Calculated properties

At the DFT (r2SCAN) level, tetragonal RuRh₉Pt₂ (space group P4/mmm, No. 123) shows a spectral width of the hyperbolic regime of 0.00 eV and a mean interband ε″ (800–2500 nm) of 78. According to DFT (r2SCAN), tetragonal La₆Co₁₃Tl (space group I4/mcm, No. 140) has a calculated electronic band gap Eg with SOC included of 0.00 eV. According to r²SCAN+rVV10, tetragonal Ba₂AgS₂I₂ (space group I4/mmm, No. 139) has a colour parameter L* of 42, a CIE 1976 a* coordinate of 14, a yellowness (b*) of 8 and a metric chroma C*ab of 16. At the DFT (r2SCAN) level, tetragonal MgRh₂Si₂ (space group I4/mmm, No. 139) shows a principal EFG component Vzz at the Mg site of -0.73 ×10²¹ V/m², an asymmetry parameter of the electric field gradient at Mg of 0.00, a size of the Mg NMR quadrupolar coupling CQ of 3.53 MHz, a highest-frequency Mg NQR line of 1.06 MHz, a principal EFG component Vzz at the Rh site of 1.11 ×10²¹ V/m² and an asymmetry parameter of the electric field gradient at Rh of 0.00. At the r²SCAN+rVV10 level, monoclinic niobium oxide dibromide (NbOBr₂) (space group C2, No. 5) shows an electron effective mass along b of 0.48 m0, an electron m* at 3° relative to the c axis of 1.3 m0 and a me* (3° from a*) of 11 m0. At the DFT (r2SCAN) level, orthorhombic Ta(PO₄)₂ (space group Pnma, No. 62) shows an electron occupation of the 5d subshell per tantalum atom of 2.3, a centroid of the occupied Ta 5d PDOS (E_VBM = 0) of -4.98 eV, an electron occupation of the 3p subshell per phosphorus atom of 1.0, a centroid of the occupied P 3p PDOS (E_VBM = 0) of -5.29 eV, an electron occupation of the 2p subshell per oxygen atom of 4.9 and a centroid of the occupied O 2p PDOS (E_VBM = 0) of -3.10 eV. At the r²SCAN+rVV10 level, orthorhombic C₆H₈MnN₈O₄ (space group Pnnm, No. 58) shows an E_f of -0.33 eV/atom. At the DFT (r2SCAN) level, orthorhombic ZrAuInGa (space group Pmmm, No. 47) shows a R(450 nm) of 55 %, a R(550 nm) of 56 %, a R(633 nm) of 54 % and a R(650 nm) of 54 %. According to r²SCAN+rVV10, monoclinic C₁₄H₁₀N₂O (space group P2₁, No. 4) has a hole mass along the a-axis of 1.5 m0 and a hole effective mass along b of 13 m0. According to r²SCAN+rVV10, Cs2PbThS4 (space group P2/m) has a ∂Eg/∂p of -103 meV/GPa, a calculated volume deformation potential of the band gap aV of 4.25 eV, a calculated direct-gap volume deformation potential aV of 3.12 eV and a bulk modulus (K) of 41.1 GPa. At the DFT (r2SCAN) level, tetragonal Sr₂MgAg₃Ge₄ (space group P4̄m2, No. 115) shows an interband contribution to ε2 at 3 eV of 10 and an interband contribution to ε2 at 5 eV of 6.0. According to DFT (r2SCAN), monoclinic Ir₃Zn (space group C2/m, No. 12) has an average Bader volume of Ir of 15.4 Å3 and an average Bader volume of Zn of 9.9 Å3.